Compound; Space group; Case; Method; Remark; Result
amorphous indium gallium zinc oxide with an atomic ratio of In:Ga:Zn = 2:1:2; -; "Ga atom (bonded to 4 O; 3.57 Å from the defect) at an O vacancy with one H 3.5 Å away (charge -1; as H on metal; the missing O was bonded to 1 In, 1 Ga and 1 Zn; the metals nearest to the vacant site are Zn at 1.7 Å, In at 1.9 Å, In at 2.4 Å, Zn at 3.3 Å and In at 3.4 Å)"; LAK on r²SCAN geometries; "such values missed their lab check; a learned potential made the glass; it may ionize in a larger cell; metals trap two of the electrons, and in HSE06 such forms are almost never as stable as charge +1"; ⁷¹Ga quadrupolar coupling constant C_Q -6.3 MHz
Si(111), with one Cl on each top Si atom; -; "O atom (in O2Ru; bonded to Ru, and to Si of the surface) of reacted RuO4 (split into ClO2Ru (with Cl from the slab, on Si) and 2 × O (on Si)), coverage 0.87 per nm²"; r²SCAN ΔSCF on r²SCAN+rVV10 geometries; "its lab check passed, but had no case like this; other products may be lower; less sure, as electrons probably drifted into a level that the hole pulls down"; O 1s core ionization energy (relative to the vacuum level of the surface with no adsorbate, calibrated using one experimental peak) 536.60 eV
HCOOH(ads) → CHOH(ads) + O(ads) on MeCp-covered Ru(0001) (1.9 MeCp/nm²); -; 1.59 nm² surface supercell; rev-vdW-DF2; -; "O-C bond length in the transition state (breaking bond) 1.81 Å; imaginary frequency of the transition state (magnitude, rigid slab) 297 cm-1; net charge on the adsorbate at the saddle point (Bader partitioning) -0.74 e; zero-point energy contribution to the forward activation barrier -0.02 eV"
step from cyclo[C(CH2CH3)(O)CHCHCHCH]* and O* (initial state) to cyclo[C(CH2CH3)(O)CHCCHCH]* and OH* (final state) on the Ir(100) facet; -; -; harmonic transition-state theory on rev-vdW-DF2; "this method missed its lab check on barriers; the barrier may be too low, as DFT didn't follow the whole path"; "log10 k_fwd (s⁻¹ per site, unit coverages) at 200 °C 0.2; log10 k_fwd (s⁻¹ per site, unit coverages) at 300 °C 2.4; log10 k_fwd (s⁻¹ per site, unit coverages) at 400 °C 4.0; log₁₀(k_−1/s⁻¹), reverse step, per site with θ = 1 for each reacting adsorbate, T = 300 °C 4.5"
SiO2 on the polar faces of 4H-SiC; -; "Si atom (bonded to 4 C at 1.78 to 1.93 Å; 2.3 Å from the defect's centre; 4.4 Å into the 4H-SiC from the interface at the Si face (0001) of 4H-SiC) at a Si vacancy (charge -2; 5.8 Å into the 4H-SiC from the interface at the Si face (0001) of 4H-SiC) in a stack"; r²SCAN ΔSCF on HSE06 geometries; "atoms' shifts narrowly missed their lab check; one small model of the interface; the frozen core made Si's shifts 12% too large in test molecules"; Si 2p core-level shift (CLS) referenced to the same atom in the defect-free cell 0.00 eV
monoclinic hafnium(IV) oxide; -; lutetium on the hafnium site paired with niobium on the hafnium site (Lu_Hf–Nb_Hf), energetically preferred configuration in each charge state; HSE06; not checked against measurements; "relaxation volume in charge state -1 with the Fermi level at the valence band maximum 3.6 Å3; relaxation volume in charge state -1 with the Fermi level at the conduction band minimum 3.6 Å3"
BAs (F-43m) with O on 6.25% of the As sites (2.3×10²¹ cm⁻³); -; periodic array of neutral dopants, at the undoped r2SCAN lattice, site symmetry mm2, no spin-orbit coupling; LAK on r²SCAN geometries; not checked against measurements; "net magnetisation per impurity atom 1 μ_B; atom-resolved magnetic moment M(O) 0.03 μ_B; magnetic moment on the atoms neighboring O 0.41 μ_B"
hydroxylated wurtzite ZnO(10-10), with 3.0 terminal OH, 3.0 bridging OH and 3.0 H2O per nm²; -; reaction O-H* + AlCl3 → O-AlCl2* + HCl (first ligand exchange), 1.34 nm² cell; ωB97M-V//r²SCAN+rVV10; "not checked against measurements; other bonds change too"; "adsorption energy prior to reaction, negative for binding -2.73 eV; E(separated products) − E(separated reactants) -1.84 eV; reaction energy to the adsorbed product state, referenced to the separated reactants, before desorption -2.13 eV; energy required to desorb the gaseous product 0.28 eV"
amorphous SiO2 with 4.1 OH per nm²; -; "reaction O-H* + O-SiMe2Cl* → (O)2SiMe2* + HCl (later ligand exchange; following O-H* + SiMe2Cl2 → O-SiMe2Cl* + HCl; the grafted Si is bonded to one O of the surface), 1.45 nm² cell"; ωB97M-V//r²SCAN+rVV10 with a CCSD(T) cluster correction; "r2SCAN+rVV10 missed its lab check on barriers; one patch of a glass that a learned potential made"; "activation energy Ea 1.38 eV; activation energy of the reverse reaction starting from the adsorbed products 1.18 eV"
gaseous Cu(nacnac)(SMe2)⁺; -; doublet, cation of: (dimethyl sulfide)(N,N'-dimethyl-2,4-pentanediiminato)copper; ωB97X-D3(BJ); -; zero-point vibrational energy 7.396 eV
individual Ag adatom on Ta(110) at +1.5% (tensile) in-plane biaxial strain; -; -; r²SCAN+rVV10; this method missed its lab check on metal adatoms; adatom adsorption energy, E_ads = E(slab+atom) − E(slab) − E(atom) -3.451 eV
Al3Lu; Pm-3m; additional atom of chlorine, on an Al site, having kicked out the Al atom; r²SCAN + defect scattering theory; "not checked against measurements; a host atom left its site as it relaxed"; residual resistivity increase per at.% of defects, dilute limit 33.4 μΩ cm per at.%
silicon carbodiimide nitride (Si2CN4); Aea2; cadmium on the silicon site (Cd_Si); DD-RSH-CAM; -; "transition level ε(-1/-2) measured from the VBM 2.71 eV; transition level ε(-1/-2) measured down from the CBM 4.75 eV"
amorphous Ru50Ta50 with one added Zn atom; -; relaxation started from the biggest holes in the network, averaged over sites; r2SCAN; "not checked against measurements; a learned potential made the glass"; solution energy referenced to bulk Zn 0.27 eV
layered hexagonal AlN alloyed with Ca and Si (16.7% and 16.7% of the cation sublattice, respectively), flat layers imposed; -; in-plane lattice fixed to that of wurtzite (0001) at -2% biaxial strain, one Al32Ca8Si8N48 special quasirandom structure; HSE06 on r²SCAN+rVV10 geometries; not checked against measurements; "valence band maximum relative to that of the wurtzite film, aligned at the anions -0.01 eV; ΔEc (conduction-band edge minus that of the wurtzite film, anion-referenced) -1.670 eV"
freestanding Hf0.5Zr0.5O2 membrane with (-111) faces and 6 cation layers, derived from the monoclinic P21/c polymorph; -; Hf and Zr in alternate planes, 2×1 cell, bare, doped with 2 Y for Hf and 1 O vacancy per 88 Å² cell, dopants in the outermost cation layer; one-shot HSE06 on r²SCAN+rVV10 orbitals and geometries; not checked against measurements; solution energy E_sol with respect to C-type Y2O3 and monoclinic HfO2 -0.386 eV per Y